Compound & Symmetry & System & Theory & Remark & Result \\
\hline
Zr2Ir3In2 & R-3m, rhombohedral & - & vdW-DF-C09 & - & density of states within about 0.2 eV of the Fermi energy 0.331 states/eV per atom \\
Ga3AlN4 & R3m, rhombohedral & +0.8% [11-20] uniaxial strain & HSE06 hybrid DFT & without LO-TO splitting & highest Γ-point phonon frequency 793 cm^-1 \\
Rb2HgGeSe4 & I-42m, tetragonal & - & DFT (PBEsol) & without LO-TO splitting & highest Γ-point phonon frequency 264 cm^-1 \\
Ba2TiTaO6 & P4/mmm, tetragonal & - & MACE-MPA-0 (machine-learned potential) & - & average volume per atom 13.7 Å³/atom \\
Sc2HfZn6 & P6/mmm, hexagonal & - & MACE-MPA-0 (machine-learned potential) & - & Hill-averaged shear modulus G_H 55.70 GPa; polycrystalline Young's modulus (Hill) 136.5 GPa; c11 184.9 GPa; c12 46.30 GPa; c13 45.06 GPa; c33 118.0 GPa \\
Ti6Nb3Ni2Pd & Cmmm, orthorhombic & - & DFT (PBEsol) & doubtful: it relaxed to a cell whose proportions differ from the given one's by over 8% & bulk elastic modulus 156 GPa \\
alpha-TiAu & - & - & BLYP & - & formation energy from the elements -0.42 eV atom⁻¹ \\
LiO8 & C2/m, monoclinic & - & HSE06+D3(BJ) & - & average volume per atom 10.0 Å³/atom \\
KRhO2 & Fd-3m, cubic & - & DFT (PBEsol) & - & formation energy from the elements -1.12 eV atom⁻¹ \\
Sc2ZnGeN4 & I-4 & +0.8% biaxial strain in the (110) plane & r2SCAN meta-GGA & - & static dielectric constant κ 11.8 \\
Ca2CuPt3 & R-3m, rhombohedral & - & HSE06 hybrid DFT & - & formation energy from the elements -0.88 eV atom⁻¹ \\
BiInO3 & Pna21 & - & r2SCAN meta-GGA & - & computed band gap 3.47 eV \\